DFT results

crystal  symmetry  functional  VRH shear modulus G [GPa]  isotropic Young's modulus in the Voigt–Reuss–Hill (VRH) scheme [GPa]  elastic constant C11 [GPa]  elastic constant C12 [GPa]  elastic constant C13 [GPa]  elastic constant C33 [GPa]
Ge1 Si3  P3m1  PET-OMat-S (machine-learned potential)  56.31  135.8  156.5  43.55  28.08  181.6